SCAN predicts that a sheet of InS has a calculated direct gap E_g,dir of 2.037 eV.
HSE06@PBE predicts that ordered AlP0.25Sb0.75 (space group Pmm2, #25) (+1% biaxial strain in the (001) plane) has a calculated direct gap E_g,dir of 1.239 eV.
r2SCAN+D3(BJ) gives ordered AlAs0.5Sb0.5 (space group P3m1, #156) a calculated direct gap E_g,dir of 0.883 eV.
HSE06@PBE predicts that GeSiN2O (space group Cm) (-0.75% biaxial strain in the (001) plane) has a calculated direct gap E_g,dir of 5.026 eV.
HSE06@PBE gives GeSi4C7 (space group P-6) (+0.75% shear strain between [11-20] and [1-100]) a calculated direct gap E_g,dir of 0.783 eV.
B3LYP predicts that Na2La2Si3O10 (space group I4/mmm, #139) has a calculated direct gap E_g,dir of 5.740 eV.
Measurements on unstrained ZnS (2H, P63mc) find a band gap of 3.91 eV (2 K, gap at Gamma). PBE0@PBE gives wurtzite ZnS (space group P63mc) (+2% biaxial strain in the (0001) plane, other dimensions held) a calculated direct gap E_g,dir of 3.943 eV.
hybrid DFT (HSE06) gives HfSnS4 (space group P21/m, #11) a calculated direct gap E_g,dir of 1.250 eV.
Measurements on unstrained SrTiO3 (cubic perovskite, Pm-3m) find a smallest direct gap of 3.75 eV. hybrid DFT (HSE06) predicts that tausonite (SrTiO3) (+1.2% uniaxial strain along [110]) has a calculated direct gap E_g,dir of 3.623 eV.
hybrid DFT (HSE06) gives Cs2SnI6 double perovskite a calculated direct gap E_g,dir of 0.707 eV.
In experiments on SnSe (orthorhombic, Pnma), the smallest direct gap is 1.2 eV (300 K). HSE06@PBE gives β-SnSe a calculated direct gap E_g,dir of 0.645 eV.
Experimentally, RbCl (Fm-3m) has a band gap of 8.2 eV (rocksalt, 80 K, direct, Γ15(3/2)-Γ1 interband threshold, optical absorption). GW (G0W0@PBE) gives NaCl-type RbCl a calculated direct gap E_g,dir of 7.677 eV.
RPBE predicts that a two-dimensional crystal of YOCl has a calculated direct gap E_g,dir of 5.198 eV.
DFT (PBE) gives Ge3Si3N8 (space group P-6) (-3% uniaxial strain along [11-20]) a calculated direct gap E_g,dir of 3.367 eV.
DFT (PBE) gives ordered BaZr0.5Ti0.5O3 (space group Fm-3m, #225) a calculated direct gap E_g,dir of 2.475 eV.
DFT (PBEsol) predicts that ordered In0.25Ga0.625Al0.125P (space group P3m1, #156) (+1% uniaxial strain along [1-100]) has a calculated direct gap E_g,dir of 0.591 eV.